Simulation summary

Compound	System	Method	Total net spin on cadmium atoms [electrons]	Total net spin on nitrogen atoms [electrons]	Total net spin on silicon atoms [electrons]
β-Si$_3$N$_4$	$\mathrm{Cd_{Si}}$, charge state 0, S = 1, approximately Cs symmetry	PBEsol on HSE06 geometries	0.04	1.93	0.03